PET-MAD-S 1.6 (machine-learned potential) predicts that Ca4Ag2CN [Amm2, #38] has a transverse wave speed c_T in a polycrystalline solid of 2.457 km/s and a Debye temperature from elastic constants of 294.9 K.

PET-OMAD-S (machine-learned potential) gives PdPtAg7 [P-6, #174] a transverse wave speed c_T in a polycrystalline solid of 1.647 km/s and a Debye temperature from elastic constants of 218.4 K.

SevenNet-l3i5 (machine-learned potential) gives Cr3MoC2 [Fmm2, #42] a transverse wave speed c_T in a polycrystalline solid of 3.713 km/s and a Debye temperature from elastic constants of 580.7 K.

MACE-MPA-0 (machine-learned potential) gives MoWIr2Rh6Ni6 [I-42m, #121] a transverse wave speed c_T in a polycrystalline solid of 2.939 km/s and a Debye temperature from elastic constants of 413.2 K.

SevenNet-0 (machine-learned potential) gives Sc2Ti2Ni8AlGa3 [Cm, #8] a transverse wave speed c_T in a polycrystalline solid of 2.336 km/s and a Debye temperature from elastic constants of 325.9 K.

PET-OMat-S (machine-learned potential) predicts that TiRh6Au2 [Immm, #71] has a transverse wave speed c_T in a polycrystalline solid of 2.612 km/s and a Debye temperature from elastic constants of 352.8 K.

PET-MAD-S 1.6 (machine-learned potential) gives CdHg4SeSTe3 [Pm, #6] a transverse wave speed c_T in a polycrystalline solid of 1.332 km/s and a Debye temperature from elastic constants of 140.1 K.

PET-MAD-S 1.6 (machine-learned potential) predicts that In3Se3S [R-3m] has a transverse wave speed c_T in a polycrystalline solid of 1.665 km/s and a Debye temperature from elastic constants of 187.0 K.

r²SCAN gives Mg4Cd2Y3Ag3 [Imm2] a transverse wave speed c_T in a polycrystalline solid of 2.184 km/s and a Debye temperature from elastic constants of 260.4 K.

r²SCAN predicts that PdPt3Si4 [Pm, #6] has a transverse wave speed c_T in a polycrystalline solid of 2.612 km/s and a Debye temperature from elastic constants of 353.1 K.

PBEsol gives LuLi2Ag3 [P-3m1, #164] a transverse wave speed c_T in a polycrystalline solid of 1.564 km/s and a Debye temperature from elastic constants of 200.8 K.

r²SCAN gives BaSr2Mg3O6 [C2, #5] a transverse wave speed c_T in a polycrystalline solid of 3.137 km/s and a Debye temperature from elastic constants of 415.5 K.

PET-OMat-S (machine-learned potential) predicts that FeCo4Pd3B8 [P1, #1] has a transverse wave speed c_T in a polycrystalline solid of 3.343 km/s and a Debye temperature from elastic constants of 541.2 K.

r²SCAN gives Ga4SiGeTe2 [I-4, #82] a transverse wave speed c_T in a polycrystalline solid of 2.613 km/s and a Debye temperature from elastic constants of 290.7 K.

PET-MAD-S 1.6 (machine-learned potential) gives PbCGe2Si6 [Cm, #8] a transverse wave speed c_T in a polycrystalline solid of 3.395 km/s and a Debye temperature from elastic constants of 415.1 K.

PBEsol predicts that La7LuSi8O28 [P1, #1] has a transverse wave speed c_T in a polycrystalline solid of 2.472 km/s and a Debye temperature from elastic constants of 349.4 K.

PBEsol gives Pd3TeSe3 [Cm, #8] a transverse wave speed c_T in a polycrystalline solid of 1.756 km/s and a Debye temperature from elastic constants of 217.3 K.

r²SCAN gives Sc2Pb3Ge [Pm, #6] a transverse wave speed c_T in a polycrystalline solid of 1.737 km/s and a Debye temperature from elastic constants of 200.1 K.

PET-OMAD-S (machine-learned potential) gives Pb4STeSe2 [P21/m, #11] a transverse wave speed c_T in a polycrystalline solid of 1.650 km/s and a Debye temperature from elastic constants of 178.6 K.

MACE-MPA-0 (machine-learned potential) predicts that YInCu2Sn2S6 [C2] has a transverse wave speed c_T in a polycrystalline solid of 1.775 km/s and a Debye temperature from elastic constants of 210.1 K.

PET-MAD-S 1.6+D3(BJ) (machine-learned potential) gives MgAg2SiTeS3 [Cm, #8] a transverse wave speed c_T in a polycrystalline solid of 1.907 km/s and a Debye temperature from elastic constants of 224.7 K.

PET-OMat-S (machine-learned potential) gives Ru4Ag2Cu5Ni [Cm, #8] a transverse wave speed c_T in a polycrystalline solid of 1.725 km/s and a Debye temperature from elastic constants of 243.8 K.

PET-OMAD-S (machine-learned potential) gives Sr8Te5Se [C2/m] a transverse wave speed c_T in a polycrystalline solid of 1.894 km/s and a Debye temperature from elastic constants of 185.0 K.

MACE-MPA-0 (machine-learned potential) predicts that Ta4CrW3N4 [I4mm, #107] has a transverse wave speed c_T in a polycrystalline solid of 2.606 km/s and a Debye temperature from elastic constants of 379.8 K.